Al-doped polar orthorhombic ZrO2 (Pca2₁) with Al on 6.25% of cation sites and charge-compensating vacancies on 1.56% of O sites ((001) layer under equibiaxial strain of -2%, one Zr30Al2O63 special quasi-random cell, domain-wall-free polarization reversal through the tetragonal phase) was studied in GGA-PBEsol (remark: not checked against measurements), where its activation barrier for ferroelectric switching equals 46.5 meV per formula unit, its energy difference between the reversed and initial states at fixed dopant positions equals 40.8 meV per formula unit and its c-axis spontaneous polarization, half the polarization change on switching equals 50.9 μC/cm².

An In atom (neighbours O at 2.06, 2.08, 2.15, 2.18 and 2.40 Å; nearest metal Zn at 3.03 Å; 3.04 Å from the defect) at interstitial H (charge 0; as H on metal; nearest metals Zn at 2.2 Å, In at 2.5 Å, In at 2.6 Å, In at 2.9 Å and Zn at 3.0 Å) in amorphous In-Zn oxide (In:Zn = 1:2) was studied in r²SCAN (remark: a learned potential made the glass; the structure isn't a minimum in HSE06; this form is never the stable one in HSE06), where its s contribution to the local spin moment in the PAW sphere equals -0.001 electrons, its atomic p spin population (PAW sphere) equals -0.001 electrons and its d-projected spin population within the atomic PAW sphere equals 0.000 electrons.

Within r²SCAN, an O atom (bonded to 1 In and 2 Ga; 2.62 Å from the defect) at an O vacancy holding one H (charge -1; as H on metal; the missing O was bonded to 1 In, 1 Ga and 1 Zn; nearest metals Ga at 1.8 Å, Zn at 2.1 Å, In at 2.3 Å, Zn at 2.9 Å and Zn at 3.2 Å) in InGaZnO4 (amorphous, low density, 5.24 g/cm³) (remark: not checked against measurements; a learned potential made the glass; it may ionize in a larger cell; metals trap two of the electrons, and in HSE06 such forms are almost never as stable as charge +1; without the cell's charged background, about 0.2 eV higher per unit of positive charge; with the core hole its sign may differ) is found to have an O 1s binding energy shift without final-state effects, relative to the O average in the defect-free film of 0.52 eV and an initial-state contribution to the O 1s binding energy shift, referenced to the same atom with no defect present of -0.14 eV.

Within r²SCAN+rVV10, one triplet O2 molecule in amorphous SiO2 (densified) (at one cell's bottleneck, in a ring of 8 Si and 8 O atoms, centred 1.65 Å from the nearest atom of the undisturbed glass, closest contact O to O 2.43 Å, at the transition state) (remark: the glass is a bond-switching model; the search can miss sites where the gas takes an electron or reacts) is found to have a highest harmonic frequency from the guest-only partial Hessian of 1610 1/cm, a harmonic vibrational frequency of the guest's 2nd highest mode with the glass atoms frozen of 310 1/cm, a 3rd highest harmonic normal-mode frequency of the gas species with the glass network fixed of 300 1/cm, an ω_harm of the guest (4th highest mode, fixed host) of 210 1/cm and an ω_harm of the guest (5th highest mode, fixed host) of 140 1/cm.

Within scalar-relativistic r²SCAN, an isolated neutral C–Lu atom pair (lowest state identified, spin-unrestricted SCF) (remark: spin-contaminated, so the true ground state's may differ) is found to have a N_α − N_β at R = 0.25 Å of 1.

Within transition-state theory on rev-vdW-DF2//r²SCAN+rVV10, the reaction GeH4(g) + Cl* → H* + GeH3Cl(g) (exchange with a surface group; the two bonds swap partners) at a surface Si atom that is rebonded to a step on Cl-passivated Si(001)-(2×1) with rebonded SB step edges (4.73 nm² surface cell) (remark: not checked against measurements) is found to have a common logarithm of the barrier-crossing frequency per free site, in s⁻¹, from the gas at 1 Torr and 400 °C of -7.2, a common logarithm of the barrier-crossing frequency per free site, in s⁻¹, from the gas at 1 Torr and 600 °C of -4.9, a common logarithm of the barrier-crossing frequency per free site, in s⁻¹, from the gas at 1 Torr and 800 °C of -3.3, a common logarithm of the barrier-crossing frequency per free site, in s⁻¹, from the gas at 1 Torr and 1000 °C of -2.3 and a log10(k/s⁻¹) from the adsorbed state at 400 °C of 0.9.

Within PBEsol ΔSCF on r²SCAN+rVV10 geometries, an N atom (bonded to 2 C and Mo, and to Ru of the surface; one of 2 alike) of intact adsorbed Mo(NMe2)4 on Ru(0001) slab with an ordered (2×2) overlayer of O adatoms in threefold hcp positions (¼ monolayer) (areal coverage of 0.99 per square nanometer) (remark: not checked against measurements; partly dissociated, with a bond stretched by over 18%) is found to have a core-level N 1s binding-energy shift (relative to N bonded to 2 C and Mo in gaseous Mo(NMe2)4, after adding the adsorbate-free surface's work function) of 0.10 eV.

Within ωB97M-V//r²SCAN+rVV10, the reaction N-H* + Ru(EtCp)2 → N-Ru(EtCp)* + EtCpH (Ru(EtCp)2 = bis(ethylcyclopentadienyl)ruthenium) at a full inhibitor layer of 1,2,4-triazole (bound by triazole + NH2* → C2H2N3* + NH3; 3.4 per nm²) on NH2/NH-terminated amorphous Si3N4 (4.3 NH2/nm², 4.3 NH/nm²) (1.16 nm² supercell) (remark: not checked against measurements; its edge-sharing tetrahedra may be unusually reactive; one patch of a glass that a learned potential made; the slab has a lower form) is found to have a transition-state energy relative to the separated reactants of 2.53 eV, a surface reaction barrier starting from the adsorbed state of 3.54 eV, a transition-state destabilization by the inhibitor (positive if raised), inhibited minus uninhibited surface at their respective best sites of 0.54 eV, an adsorbed-product state energy with respect to the isolated reactants of 1.15 eV and a reaction energy between isolated reactants and isolated products of 2.07 eV.

Within r²SCAN+rVV10, Cu/Cu(111), single adatom at an A-type step with alternating Cu and Ge edge atoms (remark: this method missed its lab check on barriers; the added element's arrangement is assumed) is found to have an energy barrier for adatom hops across the upper terrace of 0.093 eV, a step-edge diffusion barrier (hopping along the step's foot) of 0.352 eV, a step-descent barrier by hopping, from the upper step edge of 0.426 eV, a step-edge (Ehrlich–Schwoebel) barrier for interlayer hopping, descent saddle minus terrace saddle of 0.553 eV, a step-down diffusion barrier via atomic exchange, relative to the upper-edge site of 0.162 eV and an excess energy of the exchange-descent transition state over the terrace-diffusion transition state of 0.288 eV.

Within transition-state theory on HSE06-D3(BJ)//r²SCAN+rVV10, the reaction AlMe2(OiPr) → AlMe(OiPr)* + Me* (AlMe2(OiPr) = isopropoxodimethylaluminium) on amorphous HfO2 with 6.7 OH/nm² (1.19 nm² periodic slab, gas held at 10 Pa) (remark: r2SCAN+rVV10 missed its lab check on sticking probabilities; includes a rearrangement of the surface; one patch of a glass that a learned potential made; the product can fall back, so it assumes a further step that takes 1 s; with estimated vibrations) is found to have a log10 of net reaction events per site per second at 150 °C, disregarding competing reactions of -5.2, a log10 of net reaction events per site per second at 250 °C, disregarding competing reactions of -4.2, a log10 of net reaction events per site per second at 350 °C, disregarding competing reactions of -3.6 and a log10 of net reaction events per site per second at 450 °C, disregarding competing reactions of -3.1.

Al on Si's site next to interstitial C in 4H-SiC (P63mc) (4H polytype, charge 0, spin 1/2, on the quasi-cubic site of Si, about Cs symmetry, nucleus: Si with 5 C at 1.84 to 1.98 Å, 1.98 Å from the atom with the most spin) was studied in r²SCAN on HSE06 geometries (remark: the isotropic part lacks core polarization), where its A_iso(²⁹Si) equals 28.1 MHz and its ²⁹Si anisotropic HFCC A_aniso (A∥ = A_iso + 2A_aniso) equals 2.01 MHz.

Within LDA, wurtzite GaN with Sc on 16.7% of the cation sites ((0001) film at -3% biaxial strain, one quasi-random Ga40Sc8N48 cell, single domain) (remark: the same calculation in r2SCAN+rVV10 missed its lab check) is found to have an effective d33 of a film clamped by its substrate, along the film normal of 1.52 pm/V.

a free-standing (111) film of 5 cation layers cut from polar orthorhombic (Pca21) ZrO2 (polar axis c, with 4 × (O added as a peroxide) on each face per 46 Å² cell) was studied in r²SCAN+rVV10 (remark: not checked against measurements; the k-mesh can miss a band edge), where its bulk-referenced electron affinity (positive polarization face) equals 2.97 eV and its E_vac − E_CBM(bulk) at the negative polar face equals 4.19 eV.

Within PBEsol ΔSCF on r²SCAN+rVV10 geometries, a surface O atom (bonded to 5 Al; 2.2 Å below the adsorbate-free surface's top heavy atom; one of 2 alike) beside intact adsorbed MgCp2 on pristine (0001) facet of α-phase Al2O3 (areal coverage of 0.73 per square nanometer) (remark: its lab check passed, but had no case like this; partly dissociated, with a bond stretched by over 18%) is found to have an O 1s binding energy (referenced to the vacuum level of the adsorbate-free surface, calibrated to one measured line) of 535.79 eV and an O 1s binding energy shift relative to the substrate peak of 0.33 eV.

Within HSE06, interstitial O in amorphous In-Zn oxide (In:Zn = 1:3) (at a site where it rests at charge 0 as a peroxide ion, with O bonded to Zn at 2.00 Å, Zn at 2.08 Å, Zn at 2.22 Å, and O bonded to Zn at 2.04 Å, In at 2.13 Å, Zn at 2.13 Å) (remark: a learned potential made the glass; not checked against measurements, and a related check on crystals missed; a single hole may be bound too weakly; one site in one model; a lower form of another sort isn't counted) is found to have a correlation energy U including structural relaxation of -0.48 eV.

the surface reaction AlCl3I* → AlCl3* + I* on the Al-terminated γ-TiAl(110) surface was studied in rev-vdW-DF2, where its d_TS(Al-I), breaking bond equals 2.77 Å, its abs(ν_imag) at the TS, rigid slab equals 69 1/cm, its net QTAIM charge on the adsorbate in the transition state equals -1.18 e and its ZPVE correction to the forward barrier height equals -0.01 eV.

An H atom (of a hydroxyl; nearest O at 0.980 and 1.80 Å; its O has Zn at 2.01 Å (which has 4 O), Ga at 2.19 Å (5 O), In at 2.21 Å (6 O)) at interstitial H (charge +1; as a hydroxyl; nearest metals Zn at 2.3 Å, In at 2.3 Å, Zn at 2.4 Å, Ga at 2.7 Å and Zn at 3.0 Å) in amorphous In-Ga-Zn oxide (In:Ga:Zn = 2:1:3) was studied in HSE06 on r²SCAN geometries (remark: such values missed their lab check, which had only other elements; a learned potential made the glass), where its C_Q (e²qQ/h) of ²H equals 0.254 MHz and its quadrupolar asymmetry equals 0.05.

oxygen vacancy (V_O) in amorphous indium gallium zinc oxide with In:Ga:Zn = 2:1:2 (mean across samples) was studied in r²SCAN + transition-state theory (remark: a learned potential made the glass; not checked against measurements), where its lg(D / cm² s⁻¹) at 100 °C, Fermi level at E_C, with trapping at charge 0 equals -20.6, its lg(D / cm² s⁻¹) at 200 °C, Fermi level at E_C, with trapping at charge 0 equals -16.7, its lg(D / cm² s⁻¹) at 300 °C, Fermi level at E_C, with trapping at charge 0 equals -14.1 and its lg(D / cm² s⁻¹) at 400 °C, Fermi level at E_C, with trapping at charge 0 equals -12.3.

the gas-phase ion-pair formation e⁻ + In(CH2tBu)Cl2 → InCl2⁻ + CH2tBu⁺ (rearranged) + e⁻ was studied in B2GP-PLYP-D3(BJ)//ωB97X-D3(BJ) (remark: not checked against measurements), where its minimum energy thermochemically required for the reaction at 0 K equals 5.77 eV.

Within r²SCAN-D4//ωB97X-D3(BJ), the gas-phase dissociative ionization e⁻ + RhCp(CO)(NMe3) → RhCp(NMe3)⁺ + CO + 2 e⁻ (remark: not checked against measurements) is found to have a minimum energy thermochemically required for the reaction at 0 K of 7.99 eV.

Ru(cyclo[CH2CHCHCHCHCH])(CO)3 adsorbed on Ru/Si-terminated CsCl-type RuSi(110) was studied in r²SCAN+rVV10//rev-vdW-DF2 (remark: the same calculation in rev-vdW-DF2 missed its lab check), where its energy of formation from Ru(s), CH4(g), H2O(g) and H2(g) equals 11.91 eV.

the gas-phase reaction SiF2Cl2 → SiF2Cl + Cl was studied in a collision-limit estimate on CCSD(T)//PBE0-D3(BJ) (remark: not checked against measurements), where its upper limit of log10 k∞ (k∞ in s⁻¹) at 200 °C equals -35.2, its upper limit of log10 k∞ (k∞ in s⁻¹) at 300 °C equals -26.0 and its upper limit of log10 k∞ (k∞ in s⁻¹) at 400 °C equals -19.6.

Within r²SCAN+rVV10//rev-vdW-DF2, the surface reaction CH2CH_ads → C2H2_ads + H_ads on single-crystal Mo(321) (remark: the same calculation in rev-vdW-DF2 missed its lab check) is found to have an E_a from the adsorbed reactant of 0.27 eV.

Within LC-ωPBE-D3(BJ)/SMD//B3LYP-D4, the reaction in which the F⁻ anion in water splits the Si–N bond of SiF-NH at one vertex of a Si4(NH)6 cage mimicking silicon nitride (all other vertices bearing H) (extra explicit waters: 3, etchant: 1 M, mechanism: associative) (remark: this method missed its lab check; the change with temperature is unreliable; ωB97M-V's Si-N barriers are far below those from measured etch rates) is found to have a log10 of the per-bond transition state theory rate in s⁻¹ at 80 °C in 1 M etchant of 2.0.

Within B3LYP-D4/C-PCM, the fifth transition state in the aqueous cleavage of the Si-N bond of Si(NHSiH3)2(NH2)-NH2 (a cluster model of silicon nitride) by water (helped by H2PO4⁻) (3 further explicit waters, etchant at 1 mol/L, associative path; at this point: Si-O breaks) is found to have an interatomic distance r(Si-N) for the bond to the departing group of 1.983 Å and an imaginary frequency magnitude of 61 1/cm.

Within CCSD(T)//PBE0-D3(BJ), the gas-phase reaction GaCl3(py) → GaCl3 + pyridine (py: pyridine) is found to have a DH_298 (bond dissociation enthalpy) of 147.1 kJ mol⁻¹.

the gas-phase reaction MoF2(OH)3 → MoF2(OH)2 + OH was studied in ωB97M-V//PBE0-D3(BJ) (remark: not checked against measurements), where its DH_298 (bond dissociation enthalpy) equals 329.9 kJ mol⁻¹, its Gibbs energy change on reaction at 298 K and 1 bar equals 279 kJ mol⁻¹, its Gibbs energy change on reaction at 500 K and 1 bar equals 245 kJ mol⁻¹ and its Gibbs energy change on reaction at 700 K and 1 bar equals 211 kJ mol⁻¹.

the reaction Ti(NH2)(Cp)* → Ti(Cp)* + NH2* on N/Ti-terminated TiN(100) was studied in harmonic transition-state theory on r²SCAN+rVV10//rev-vdW-DF2 (remark: the same calculation in rev-vdW-DF2 missed its lab check on barriers), where its log₁₀ of the forward rate constant k_f (s⁻¹) at 200 °C equals -5.3, its log₁₀ of the forward rate constant k_f (s⁻¹) at 300 °C equals -2.1, its log₁₀ of the forward rate constant k_f (s⁻¹) at 400 °C equals 0.2 and its common logarithm of the rate constant of the back reaction in s⁻¹ per site, at 300 °C and unit coverages equals 10.6.

the first transition state in the aqueous oxidation of the In-P bond of In(OH)2(H2O)-PH2 (a cluster model of InP) by H2O2 (3 further explicit waters, etchant at 1 mol/L, multistep oxidation; at this point: P-O forms, O-O breaks and 2 H transfers) was studied in B3LYP-D4/C-PCM, where its interatomic distance r(In-P) for the bond to the departing group equals 2.517 Å and its imaginary frequency magnitude equals 548 1/cm.